| compound | space group | system | theory | remark | quadrupole interaction constant eQV_zz/h for zirconium-91 [MHz] |
|---|---|---|---|---|---|
| ordered Hf<sub>0.5</sub>Zr<sub>0.5</sub>O<sub>2</sub> | #7 | Ti<sub>Hf</sub>–F<sub>O</sub> complex, polar orthorhombic phase, Hf and Zr in alternate (001) planes, charge -1, spin 1, on the O site with 2 Hf and 1 Zr at a mean 2.11 Å, about C1 symmetry, nucleus: Zr with 7 O at 2.05 to 2.26 Å, 3.89 Å from the atom with the most spin | PBEsol on HSE06 geometries | not checked against measurements; the sign means little, as η is near 1 | 15.0 |
| m-ZrO<sub>2</sub> | - | Ga<sub>Zr</sub> center, charge +1, spin 1, about C1 symmetry, nucleus: Zr with 7 O at 2.06 to 2.27 Å, 3.72 Å from the atom with the most spin | DD-PBE0 on HSE06 geometries | a lower, rearranged state exists; the sign means little, as η is near 1 | 37.2 |